Simulation summary

crystal	space group	functional	plasma energy [eV]	root mean square Fermi speed [×10⁶ m/s]	coupling weighted logarithmic mean phonon energy [meV]	coupling weighted root mean square phonon energy [meV]	lambda times mean square phonon energy [meV²]	phonon energy below which half of lambda lies [meV]
Ti$_3$SiO	Cmcm	DFT-r2SCAN	3.1	0.36	30	36	330	30